Calculated properties

## Ba5NiO2 (P-1)
DFT-r2SCAN results
density: 3.57 g/cm³
energy above competing phases: 102 meV/atom
cohesive energy: 3.86 eV/atom
states at Fermi level: 0.44 per eV per atom

## Cu3GeO5 (P2/c)
DFT-r2SCAN results
density: 5.57 g/cm³
energy above competing phases: 81 meV/atom
cohesive energy: 4.35 eV/atom

## Sn2Sb2O5 (P2/m)
r²SCAN+rVV10 results
density: 6.61 g/cm³
energy above competing phases: 156 meV/atom
cohesive energy: 4.39 eV/atom
states at Fermi level: 0.11 per eV per atom

## MgV3Si2O8 (C2/c)
r²SCAN+U results
density: 4.35 g/cm³
energy above competing phases: 19 meV/atom

## Ta2Ir5Si (P4/mmm)
DFT-r2SCAN results
density: 19.05 g/cm³
energy above competing phases: 196 meV/atom
cohesive energy: 7.61 eV/atom
states at Fermi level: 0.36 per eV per atom

## CrHfNSe2 (P-3m1)
r²SCAN+rVV10 results
density: 7.56 g/cm³
energy above competing phases: 20 meV/atom
cohesive energy: 5.50 eV/atom

## Gd2SnO4 (P21/m)
r²SCAN+rVV10 results
density: 6.84 g/cm³
energy above competing phases: 85 meV/atom
cohesive energy: 6.42 eV/atom

## BaKr2F6 (C2/m)
DFT-r2SCAN results
density: 3.68 g/cm³
energy above competing phases: 53 meV/atom
cohesive energy: 2.20 eV/atom

## Ta2FeAl3 (P63/mmc)
DFT-r2SCAN results
density: 9.32 g/cm³
energy above competing phases: -40 meV/atom
cohesive energy: 5.58 eV/atom
states at Fermi level: 0.36 per eV per atom

## ZrSi6 (Pmma)
DFT-r2SCAN results
density: 3.44 g/cm³
energy above competing phases: 226 meV/atom
cohesive energy: 4.87 eV/atom
states at Fermi level: 0.30 per eV per atom

## SrCoO(AsO4) (C2/c)
r²SCAN+U results
density: 4.94 g/cm³
energy above competing phases: 16 meV/atom

## UReO6 (R-3)
r²SCAN+rVV10 results
density: 7.72 g/cm³
energy above competing phases: 110 meV/atom
cohesive energy: 6.29 eV/atom
states at Fermi level: 0.37 per eV per atom

## Be7Ni8Cr14Sn2O40 (Pm)
DFT-r2SCAN results
density: 5.14 g/cm³
cohesive energy: 5.41 eV/atom

## FeSi-type TcSi
DFT-r2SCAN results
density: 7.84 g/cm³
energy above competing phases: -17 meV/atom
cohesive energy: 5.99 eV/atom
states at Fermi level: 0.68 per eV per atom
measured: density = 7.848 g/cm³ (X-ray)

## Zn2InO4 (Fd-3m)
DFT-r2SCAN results
density: 6.31 g/cm³
energy above competing phases: 186 meV/atom
cohesive energy: 3.80 eV/atom
states at Fermi level: 0.39 per eV per atom

## NbOF (P4/mmm)
DFT-r2SCAN results
density: 4.61 g/cm³
energy above competing phases: 81 meV/atom
cohesive energy: 6.15 eV/atom
states at Fermi level: 0.25 per eV per atom